Calculations on CuSbS2O8 in Pm (ε_biax = -1.6% in the (001) plane) with PET-MAD-S 1.6 (machine-learned potential) yield a V/N of 12.6 Å^3/atom. Calculations on GeSiO4 in Cmmm with B3LYP yield a theoretical minimum vertical band gap of 5.379 eV. Calculations on Al3AsSb2 in P3m1 (ε_biax = -3% in the (11-20) plane) with LDA yield a lowest zone-center optical phonon frequency (negative if imaginary) of 42.38 cm^-1. Calculations on Cu3AuBr4 in I4/mmm with revPBE (remark: doubtful) yield a mean density of states in a window of roughly ±0.2 eV centred on E_F of 0.227 states/eV per atom. Calculations on Sr2TiCrO6 in P4/mmm with PBE yield a net magnetic moment μ of 0.20 μB per atom. Calculations on TaW3S8 in Pmm2 (ε_biax = -3% in the (010) plane) with LDA yield a mean density of states in a window of roughly ±0.4 eV centred on E_F of 0.273 states/eV per atom. Calculations on InAlPAs in R3m (ε_biax = +3% in the (0001) plane) with PBEsol+D3(BJ) yield a V/N of 24.4 Å^3/atom. With PBE, we obtain for RuFeZn2 in P4/mmm (at a pressure of 6 GPa) a mean density of states in a window of roughly ±0.2 eV centred on E_F of 0.686 states/eV per atom, a mean Fermi velocity ⟨v_F⟩ of 3.859 10⁵ m/s, a DOS spin polarization near E_F of -50.87 % and a largest on-site spin moment of 2.533 μ_B.